Computed values

Within GGA-PBEsol, Ag7Cu2(100) surface [No. 12] (17.3 Å slab) is found to have a DOS within ~0.2 eV of E_F of 0.292 states/eV per atom.

Ag5In3 [P3m1] was studied in r²SCAN, where its DOS within ~0.4 eV of E_F equals 0.317 states/eV per atom.

Within rVV10, InPbTe [C2/m] is found to have a DOS within ~0.4 eV of E_F of 0.311 states/eV per atom.

ordered Ga0.125Al0.875Sb0.25As0.75 [No. 25] was studied in r²SCAN, where its cell volume per atom equals 24.5 Å3/atom.

TiMoCu(100) surface [No. 129] (4.7 Å slab) was studied in LDA, where its work function equals 4.00 eV.

Within LDA, ordered Ge3.5Si1.5C2 [No. 8] is found to have a DOS within ~0.4 eV of E_F of 0.152 states/eV per atom.

Within GGA-PBEsol, Ti3IrRh2 [P4/mmm] is found to have a C33 of 312.5 GPa, a C44 of 60.50 GPa, a Poisson's ratio from the Hill-averaged bulk and shear moduli of 0.363, a v_L (polycrystal) of 5.489 km s⁻¹, a speed of sound (shear waves, polycrystal) of 2.544 km s⁻¹ and a Θ_D (elastic) of 350.0 K.

Within HSE, the (001) surface of Ti6AuGa5 [Immm] (17.7 Å film) is found to have a work function of 4.16 eV.